Crystal & Space group & Method & Calculated band gap E$_g$ [eV] \\
\hline
PbCd$_2$SSe$_2$ & #156 & HSE06 hybrid DFT & 0.9 \\